Calculated properties

Task: estimate the HSE06-D3//r2SCAN+rVV10 result for HNMe2 adsorbed on α-cristobalite SiO2(101) with 4.9 Si-CH3 per nm² (adsorbed without dissociation, 0.61/nm²) (remark: not checked against measurements).
Answer: ΔE_ads (negative means binding) -0.38 eV

Task: estimate the RPA+rSE@PBEsol//r2SCAN+rVV10 result for SiH3(NMe2) adsorbed on hydroxylated monoclinic HfO2(-111), with 2.3 terminal OH and 2.3 bridging OH per nm² (adsorbed without dissociation, 0.76/nm²) (remark: not checked against measurements).
Answer: ΔE_ads (negative means binding) -1.46 eV

Q: What does ωB97M-V//r2SCAN+rVV10 give for GaCl3 adsorbed on Si(100)-(2×1), with one Cl on each dimer atom (coverage 0.85 per nm², intact) (remark: not checked against measurements; counts from the monomer, though the vapour can be largely dimers)?
A: The ΔE_ads (negative means binding) is -0.43 eV.

Q: What does RPBE-D3//r2SCAN+rVV10 give for SnMe4 adsorbed on hydroxylated α-Al2O3(0001), with 15.3 bridging OH per nm² (adsorbed without dissociation, 0.73/nm²) (remark: not checked against measurements)?
A: The ΔE_ads (negative means binding) is -0.59 eV.

Q: What does optB88-vdW//rev-vdW-DF2 give for MoOCl4/Mo(321) (remark: the same calculation in rev-vdW-DF2 missed its lab check)?
A: The binding energy to the surface (negative if bound) is -6.79 eV and the E_f (vs. Mo(s), HCl(g), H2O(g), H2(g)) is -7.94 eV.